Simulation summary

We ran ωB97M-V//ωB97X-D3(BJ) on the gas-phase dissociation HfH(NMe2)2⁻ → HfH(NMe2) + NMe2⁻ (remark: not checked against measurements; the spin-orbit correction may lower a closed shell slightly too much) and found that its energy of dissociation at 0 K is 3.51 eV.
When the gas-phase dissociation HfMe(NMe2)2⁻ → HfMe(NMe2)⁻ + NMe2 is calculated with ωB97M-V//ωB97X-D3(BJ) (remark: not checked against measurements), the energy of dissociation at 0 K is 3.85 eV.